Simulation summary

Compound & Space group & System & Functional & Remark & Result \\
\hline
Zn/Si co-substituted wurtzite GaN with cation-site fractions of 8.33% Zn and 8.33% Si & - & (0001) film, in-plane biaxial strain +2%, a single quasi-random Ga40Zn4Si4N48 configuration & r2SCAN & not checked against measurements & ε⊥^S (static, E ⊥ c) 10.64; static dielectric tensor component ε33 at fixed strain 11.21 \\
H-doped perovskite CaTiO3 (2 interstitial H, 1 Ca-site vacancy in 8 formula units) & - & minimum-energy configuration among those sampled, fully optimized, P1 symmetry, a ≤ b ≤ c in pseudocubic notation & PBEsol on r²SCAN+rVV10 geometries & this method missed its lab check & optical dielectric constant along the a axis 6.01; optical dielectric constant along the b axis 5.84; optical-frequency dielectric constant for E ∥ c 5.64 \\
GaN (gallium(III) nitride) & - & Ge substituting for Ga adjacent to O substituting for N, charge 0, atom: O with 3 Ga at 1.88 to 1.89 Å, part of the defect & r²SCAN ΔSCF & such values missed their lab check & ΔEB(O 1s) relative to O_N (q = +1) -1.96 eV; initial-state term of ΔEB(O 1s) (reference: O on the N site, defect charge +1) -2.12 eV; final-state component of the O 1s CLS (vs. O_N with q = +1) 0.16 eV \\
one C atom interacting with a free-standing 1H-WS2 monolayer containing one V_S on its top face & - & - & r²SCAN+rVV10 & bonds of the sheet break open; only between two bound sites, not for getting free & zero-point correction to the barrier to pass through the sheet from where it lands (from above) -0.02 eV \\
a-Si3N4 with 4.3 NH2/nm² and 4.3 NH/nm² & - & Mo(CO)6 adsorbed on a full inhibitor layer of methanesulfonic acid (bound by MeSO3H + NH2* → CH3SO3* + NH3; 3.4 per nm²), less one molecule per cell,, supercell area 1.16 nm², p_gas = 10 Pa & transition-state theory on ωB97M-V//r²SCAN+rVV10 & not checked against measurements; one patch of a glass that a learned potential made; the slab has a lower form; with estimated vibrations & log10 of the equilibrium fractional coverage by the intact molecule at 250 °C, ignoring reactions -6.1 \\
(100) germanium with a 2×1 dimer reconstruction and every dimer atom singly H-terminated & - & etch step (*Ge)GeF3 + H2O(g) → *GeH + GeF3(OH)(g) (H2O breaking the last Ge-Ge back bond; once the site has reacted with 2 HF), 1.28 nm² surface cell & RPBE//r²SCAN+rVV10 & r2SCAN+rVV10 missed its lab check on barriers & E_act (adsorbed reactants → TS) 2.35 eV; barrier height relative to the separated reactants 2.37 eV \\
electron-impact fragmentation of CF2I2 gas into the cation CFI2⁺ and the atomic anion F⁻ & - & - & CCSD(T)//ωB97X-D3(BJ) & not checked against measurements & thermochemical onset at 0 K 8.99 eV \\
gaseous CrBr & - & name: chromium monobromide & CCSD(T)//ωB97X-D3(BJ) & not checked against measurements & ionisation energy (vertical) 8.25 eV; IP_ad 8.18 eV; electron affinity (vertical) 1.16 eV \\
Pt (platinum) & Fm-3m & cleavage along a (111) plane doped with Cu at Pt sites, Γ_Cu = 3.72 nm⁻² (1 per 4 primitive 2D cells), cell charge q = 0, cleaved between atomic planes spaced by 2.27 Å & PBEsol on rescaled r²SCAN geometries & the same calculation in r2SCAN missed its lab check & change in relaxed cleavage energy per copper atom (energy of segregation from the crystal to the cleaved surface, negative means embrittlement) 0.37 eV; relative change in relaxed work of separation with respect to the pure crystal 6.0 % \\
the gas-phase dissociation BCl3(PH3) → BCl2(PH3) + Cl & - & - & CCSD(T)//ωB97X-D3(BJ) & not checked against measurements & bond dissociation energy (BDE) at 0 K 4.46 eV \\
gas-phase dissociative ionization e⁻ + BuPO3H2 → CH2CH2P(O)(OH)2 + C2H5⁺ + 2 e⁻ & - & parent molecule: butylphosphonic acid & r²SCAN-D4//ωB97X-D3(BJ) & not checked against measurements & thermochemical onset at 0 K 11.61 eV \\
dried amorphous SiO2, with strained, exposed Si and 1.4 free OH per nm² & - & Zr atom (in C9H24N3Zr; bonded to 3 N, and to 3 O of the surface) of reacted Zr(NEtMe)4 (split into C9H24N3Zr (on O and Si) and C3H8N (on Si)), coverage 0.69 per nm² & HSE06 ΔSCF on r²SCAN+rVV10 geometries & its lab check passed, but had no case like this; one small patch, and a learned potential made the glass; the surface is metastable, as it has a lower form; its calibration, in a metal, may not carry over; other products may be lower; less sure for a transition metal in a compound & Zr 3d5/2 BE (vs. E_vac of the adsorbate-free surface, one-point calibration to experiment) 186.20 eV \\
Al & Fm-3m & cleavage on the (100) plane, cut between atomic planes 1.99 Å apart & PBEsol on rescaled r²SCAN geometries & not checked against measurements & relaxed W_sep (1×1 cell, total for the two surfaces) 2.19 J/m²; ideal work of separation W_sep to create two unrelaxed surfaces 2.19 J/m²; rigid-block cohesive strength estimated at the separation of maximum traction in r2SCAN 13.8 GPa \\
the reaction SiI2OH* → SiIOH* + I* on Si-terminated tetragonal WSi2(112) & - & - & harmonic transition-state theory on RPBE//rev-vdW-DF2 & the saddle has no imaginary mode on a rigid slab & lg(k_fwd/s⁻¹) at 200 °C 12.1; lg(k_fwd/s⁻¹) at 300 °C 12.2; lg(k_fwd/s⁻¹) at 400 °C 12.2; log10 kb (s⁻¹ per site, unit coverages) at 300 °C 8.1 \\
bare Ru(0001) & - & reaction RuO4 → RuO3* + O* at a full inhibitor layer of butanethiol (bound by BuSH → C4H9S* + ½ H2; 5.7 per nm²), 1.57 nm² cell & r²SCAN+rVV10 & not checked against measurements; the inhibitors move aside, over an unknown barrier & adsorbed-product state energy with respect to the isolated reactants -3.31 eV \\
a-In-Ga-O (cation ratio In:Ga = 2:1) & - & In atom (bonded to 6 O; to 5 O without the defect; 3.30 Å from the defect) at interstitial H (charge -1; as H on metal; nearest metals In at 1.9 Å, In at 1.9 Å, In at 2.8 Å, In at 3.0 Å and In at 3.3 Å) & LAK on r²SCAN geometries & such values missed their lab check, which had only other elements; a learned potential made the glass; usually not the lowest form at this charge; includes a lasting rearrangement of the glass & ¹¹⁵In C_Q -176 MHz \\
TS1 for Ge–O cleavage by HF in the GeO2 cluster model Ge(OH)2F-OGe(OH)3 in aqueous solution & - & 3 further explicit waters, etchant at 1 mol/L, associative path; at this point: Ge-F forms and H transfer & B3LYP-D4/C-PCM & - & Ge(central)–O(leaving) bond length 1.757 Å; absolute value of the imaginary frequency 88 1/cm; internuclear distance of the nascent Ge–F bond 2.491 Å; ∠(incoming group···central atom–leaving group) 84 ° \\
MoSi2 & I4/mmm & C11b structure, in shear on (110) along [1-11], other stresses relaxed & r2SCAN & - & Cauchy shear stress at 21% shear strain 30.2 GPa; Cauchy shear stress at 24.5% shear strain 31.3 GPa; Cauchy shear stress at 28% shear strain 30.9 GPa; Cauchy shear stress at 31.5% shear strain 28.8 GPa \\
TiAl (titanium aluminide) & P4/mmm & freestanding 0.46-nm-thick (111)-oriented thin film, slab of 2 atomic layers, Miller indices based on the 4-atom cell & RPBE on rescaled r²SCAN geometries & not checked against measurements & E − E_bulk per atom at 0 K 0.684 eV per atom; effective surface energy γ_eff at 0 K (excess energy per nominal area) 1.54 J/m² \\
unsupported 6-cation-layer HfO2 (101) slab cleaved from the tetragonal P42/nmc phase & - & indexed on a 3.6 × 3.6 × 5.2 Å cell, bare, doped with 1 Al for Hf and 1 interstitial H per 45 Å² cell, dopants in the outermost cation layer & one-shot HSE06 on r²SCAN+rVV10 orbitals and geometries & the same calculation in r2SCAN+rVV10 missed its lab check; includes the doped film's leaving its phase; the doped film is only metastable with the dopants in the middle & segregation energy relative to the film center (negative = favorable) -2.574 eV per Al \\
N on O's site in amorphous InGaZnO4 of low density (5.24 g/cm³) & - & at an O site originally bonded to Ga at 1.86 Å, Ga at 1.88 Å, Zn at 2.04 Å & r2SCAN & a learned potential made the glass; not checked against measurements, and a related check on crystals missed; a single hole may be bound too weakly; one site in one model & correlation energy U 0.85 eV \\
baddeleyite-type hafnium dioxide & - & Ti substituting for Hf adjacent to a vacant O site, charge +1, spin 1/2, on the O site with 3 Hf at a mean 2.08 Å, about C1 symmetry, nucleus: O with 2 Hf at 2.00 to 2.10 Å and 1 Ti at 2.11 Å, 2.11 Å from the atom with the most spin & PBEsol on HSE06 geometries & - & ¹⁷O isotropic hyperfine coupling constant 3.84 MHz; A_dip(¹⁷O) (A∥ = A_iso + 2A_dip) -2.52 MHz; CQ(¹⁷O) 1.73 MHz; spin density integrated over the atom's Voronoi cell 0.027 electrons \\
otherwise Br-covered Si(001) with a (2×1) reconstruction & - & reaction Si2H6(g) → Si2H5* + H* (dissociative adsorption) at the two atoms of one dimer (bare Si and bare Si), 2.36 nm² surface cell & r²SCAN+rVV10 & - & Si-Si bond length of the newly formed bond in the product 2.36 Å; H–Si distance for the bond formed in the reaction, in the product 1.49 Å \\
AlF2I* → AlF2* + I* on Al/Ir-terminated IrAl(110) & - & - & RPBE//rev-vdW-DF2 & a pose with a barely broken bond is lower; DFT didn't follow the whole path & intrinsic activation energy of the surface step, from the adsorbed reactant 0.04 eV \\
O-deficient, Mn-doped monoclinic Hf0.5Zr0.5O2 (P21/c), 6.25% of cation sites holding Mn and 3.12% of O sites empty for charge neutrality & - & σ = 0, single SQS configuration, Hf15Zr15Mn2O62 & r²SCAN+rVV10 & - & average AIM (Bader) charge of Mn 1.51 e; average AIM (Bader) charge of Hf 2.72 e; average AIM (Bader) charge of Zr 2.68 e; average AIM (Bader) charge of O -1.35 e \\
Cu (copper) & Fm-3m & O bound to a monovacancy & r²SCAN+rVV10 on rescaled r²SCAN geometries & not checked against measurements & base-10 logarithm of the number of vacancies per host atom needed to bind half of the oxygen atoms at 100 °C -14.8; base-10 logarithm of the number of vacancies per host atom needed to bind half of the oxygen atoms at 400 °C -8.8; base-10 logarithm of the number of vacancies per host atom needed to bind half of the oxygen atoms at 800 °C -6.0 \\
TiSi2 (C54) (032) twin boundary & - & a < b < c setting & r2SCAN & not checked against measurements & grain-boundary energy γGB 1.231 J/m²; area-normalized excess volume 0.11 Å \\
gaseous NbI4 & - & name: niobium tetraiodide & B2GP-PLYP-D3(BJ)//ωB97X-D3(BJ) & not checked against measurements; probably a little low, as the bonds to iodine come out too short & electron affinity (vertical) 2.37 eV; VDE of the anion 2.75 eV \\
aqueous conversion of [Hf(NH2O)(OH)(H2O)5]²⁺ (distorted dodecahedral, singlet, ligand bound by 1 O on N and 1 amine N) to [Hf(NH2OH)(OH)2(H2O)3]²⁺ (octahedral, singlet, ligand bound by 1 O on N, protonated at amine N) & - & balanced by liquid water; ligand, in any protonation state: hydroxylamine & LC-ωPBE-D3(BJ)/SMD//B3LYP-D4 with no outer waters & not checked against measurements & Gibbs energy change under standard-state conditions at 25 °C -10.5 kJ mol⁻¹ \\
gas-phase reaction SiH3I → SiH3 + I & - & - & rev-vdW-DF2//PBE0-D3(BJ) & not checked against measurements & ΔrH(298 K) 295.3 kJ mol⁻¹ \\
gaseous Zn(allyl)Me & - & name: (allyl)(methyl)zinc & r²SCAN-D4//ωB97X-D3(BJ) & not checked against measurements & ionisation energy (vertical) 8.04 eV; IP_ad 7.63 eV \\
gas-phase dissociative ionization e⁻ + W(CO)5(CNMe) → W(CO)5⁺ + CNMe + 2 e⁻ & - & CNMe: methyl isocyanide & ωB97M-V//ωB97X-D3(BJ) & not checked against measurements; far from the other functionals & thermochemical onset at 0 K 10.01 eV \\